First-principles data

Formula	Method	Remark	Adatom-surface atom exchange rate per path at 25 °C [s⁻¹]	Adatom-surface atom exchange rate per path at 100 °C [s⁻¹]	Adatom-surface atom exchange rate per path at 250 °C [s⁻¹]	Adatom-surface atom exchange rate per path at 400 °C [s⁻¹]
one adsorbed Ir atom on an Co(101̄0) substrate	transition-state theory on RPBE	the same calculation in r2SCAN+rVV10 missed its lab check on barriers; the prefactor is assumed, and may be tenfold off	0.0042	3.9	9100	670000
isolated Mo adatom on Cu(100) whose top layer contains Pd at a fraction of 1/4	transition-state theory on RPBE with r²SCAN+rVV10's prefactor	not checked against measurements; the added element's arrangement is assumed; the prefactor is assumed, and may be tenfold off	380	37000	6.7e+06	1.2e+08
isolated Mo adatom on Ta(110) whose top layer contains Si at a fraction of 1/4	transition-state theory on r²SCAN+rVV10	not checked against measurements; a lower route may have been missed; the added element's arrangement is assumed; the prefactor is assumed, and may be tenfold off	1.5e-05	0.052	560	97000
single iridium adatom on iridium (111) with tin on a quarter of the top-layer lattice sites	transition-state theory on RPBE with r²SCAN+rVV10's prefactor	not checked against measurements; the added element's arrangement is assumed; the prefactor is assumed, and may be tenfold off	210	19000	3.1e+06	5.2e+07